DFT results

[ωB97M-V//ωB97X-D3(BJ)] gas-phase insertion reaction of SiH₂ with MoOCl₄ giving MoO(SiH₂Cl)Cl₃ (remark: this method missed its lab check on transition metals' reaction enthalpies; a species has a lower, rearranged form): enthalpy change from reactants to products at 298 K = -299.4 kJ/mol, Gibbs free energy of reaction at 100 °C and 1 bar = -242.9 kJ/mol, Gibbs free energy of reaction at 200 °C and 1 bar = -227.1 kJ/mol, Gibbs free energy of reaction at 300 °C and 1 bar = -211.3 kJ/mol, Gibbs free energy of reaction at 400 °C and 1 bar = -195.5 kJ/mol
[rev-vdW-DF2] adlayer of (CH₃)₃CN on the Si-terminated (101̄2) surface of NbSi₂, 2.05 nm² cell (remark: the surface itself rearranges; may be far too high, as forms that rebuild the surface were set aside): surface work function at 4.4 adsorbates/nm² = 3.51 eV, q_Bader per adsorbate (average, 4.4 nm⁻²) = -1.33 e, surface work function at 4.9 adsorbates/nm² = 3.58 eV, q_Bader per adsorbate (average, 4.9 nm⁻²) = -1.31 e
[r2SCAN+rVV10] Ru(0001) precovered with one monolayer of H in threefold fcc hollows, reaction HfCp(NMe2)3 → Hf(C5H5)(NMe2)2* + NMe2* (HfCp(NMe2)3 = (cyclopentadienyl)tris(dimethylamido)hafnium), 1.01 nm² cell (remark: this method missed its lab check on barriers; a lower path may exist; a lower, reacted state exists; crowded by its periodic images): surface reaction barrier starting from the adsorbed state = 2.09 eV
[RPBE on rescaled r2SCAN geometries] W (tungsten) [Im3̄m], free-standing wire, 0.61 nm across and running along [111],, 5 atoms per repeat (remark: this method missed its lab check on elements' work functions): work function Φ = 4.18 eV
[PBEsol on r2SCAN+rVV10 geometries] free-standing (010) slab of nonpolar orthorhombic (Pbcn) Hf₀.₅Zr₀.₅O₂ with 6 cation layers, indexed on a 4.9 × 5.7 × 5.2 Å cell, Hf and Zr in alternate planes, with 2 H2O taken up on each face per 26 Å² cell (remark: not checked against measurements; it may have no barrier to the lower form; only metastable): excess energy over the bulk monoclinic (P21/c) polymorph and free H₂O molecules at 0 K = 95.9 meV per cation
[DFT-r2SCAN] alpha-alumina, Ge–H defect pair (Ge(Al)–Hᵢ), charge 0, C3 symmetry, atom: the defect's H, with 1 Ge as neighbours: largest principal self-force constant with all other atoms frozen = 20.2 eV/Å², second-largest eigenvalue of the single-atom Hessian (all other atoms frozen) = 5.53 eV/Å², on-site force constant along the softest direction (all other atoms fixed) = 5.51 eV/Å², H − D isotopic difference in harmonic zero-point vibrational energy (ZPVE) = 85 meV
[LAK on r2SCAN geometries] amorphous phase of In-Ga-Zn-O with 10:1:1 cation stoichiometry, O atom (bonded to 3 In and 1 Zn; 3.51 Å from the defect) at an O vacancy holding one H (charge -1; as H on metal; the missing O was bonded to 4 In; nearest metals In at 1.7 Å, In at 1.9 Å, In at 2.2 Å, In at 3.1 Å and In at 3.7 Å) (remark: such values missed their lab check; a learned potential made the glass; it may ionize in a larger cell; metals trap two of the electrons, and in HSE06 such forms are almost never as stable as charge +1): ¹⁷O NMR quadrupolar coupling parameter C_Q = 3.08 MHz
[ωB97M-V/SMD//B3LYP-D4] cleavage of the Si–O bond in Si(CH₃)(OH)₂-OSiH₃, a molecular model of low-k organosilicate glass, by aqueous HCl, 3 further explicit waters, etchant at 1 mol/L, its parts already together, associative path (remark: this method missed its lab check): ΔG‡(25 °C, largest rise from reactants or any earlier minimum) = 83.5 kJ/mol, per-bond log10 TST rate (rate in s⁻¹) for 1 M preassociated etchant at T = 25 °C = -1.8
[r2SCAN-D4//ωB97X-D3(BJ)] gas-phase dissociative electron attachment e⁻ + VO(OiPr) → V(OiPr) + O⁻ (remark: not checked against measurements): thermodynamic energy threshold E_thr at 0 K = 4.98 eV
[r2SCAN ΔSCF on r2SCAN+rVV10 geometries] clean (101̄0) surface of GaN, S atom (in C2H5S; bonded to C, and to Ga of the surface) of reacted EtSH (split into C2H5S (on Ga) and H (on N)), coverage 1.01 per nm² (remark: its lab check passed, but had no case like this; other products may be lower): S 2p3/2 binding energy (referenced to the vacuum level of the adsorbate-free surface, calibrated to one measured line) = 166.51 eV
[TASK on r2SCAN+rVV10 geometries] ferroelectric Pca2_1 ZrO₂(001) film sandwiched between Hf-terminated HfN(111) electrodes under short-circuit conditions, 8 cation planes thick, rock-salt HfN strained to fit the film, abrupt single-domain model, polarization counted from cubic fluorite (remark: not checked against measurements; a band edge is near the Fermi level in r2SCAN+rVV10, so carriers may spill into the film): normal component of the electric field within the film (negative if directed against the polarisation) = -5.7 MV/cm
[DFT-HSE06] zincblende SiGe [F4̄3m], B–vacancy defect pair (BGe–VSi), an ordered alloy, charge -1, spin 1, about C3v symmetry, nucleus: Si with 4 Ge at 2.40 to 2.41 Å, 6.17 Å from the atom with the most spin, mean of 3 alike (remark: the ground state is unsure): Voronoi spin population of the atom = 0.012 electrons, local s-channel spin population (PAW-sphere projection) = 0.001 electrons, atomic p spin population ρp (PAW sphere) = 0.004 electrons